r2SCAN+rVV10 on rescaled r2SCAN geometries run on cubic Ta [Im-3m], S–vacancy complex, equilibrium vacancies, 1 bar H2S + 1 bar H2, compound formation excluded (remark: not checked against measurements) finished: base-10 logarithm of the solid solubility of sulfur at 100 °C in atoms per matrix atom = -2.6, base-10 logarithm of the solid solubility of sulfur at 400 °C in atoms per matrix atom = -2.0
PBEsol on rescaled r2SCAN geometries run on trigonal Ta2N [P-31m], interstitial S atom (S_i), S on the N site with the host atom pushed off it, p(H2S) = p(H2) = 1 bar, assuming no compound formation (remark: not checked against measurements; the lowest interstitial has a host atom off its site, which may take a high barrier to reach; in the undisturbed crystal it would dissolve less, bind to vacancies more strongly and perhaps move faster) finished: base-10 logarithm of the solid solubility of sulfur at 100 °C in atoms per matrix atom = -39.5, base-10 logarithm of the solid solubility of sulfur at 400 °C in atoms per matrix atom = -23.3, base-10 logarithm of the solid solubility of sulfur at 800 °C in atoms per matrix atom = -15.6
DFT (r2SCAN) run on WSi2 [I4/mmm], interstitial S, under 1 bar each of H2S and H2, if no compound forms (remark: not checked against measurements) finished: base-10 logarithm of the solid solubility of sulfur at 100 °C in atoms per matrix atom = -102.6, base-10 logarithm of the solid solubility of sulfur at 400 °C in atoms per matrix atom = -58.2, base-10 logarithm of the solid solubility of sulfur at 800 °C in atoms per matrix atom = -37.5
r2SCAN+rVV10 on rescaled r2SCAN geometries run on tetragonal TiAl3 [I4/mmm], interstitial S atom (S_i), p(S2) = 1 bar, compound formation neglected (remark: not checked against measurements) finished: base-10 logarithm of the solid solubility of sulfur at 100 °C in atoms per matrix atom = -22.8, base-10 logarithm of the solid solubility of sulfur at 400 °C in atoms per matrix atom = -15.0, base-10 logarithm of the solid solubility of sulfur at 800 °C in atoms per matrix atom = -11.4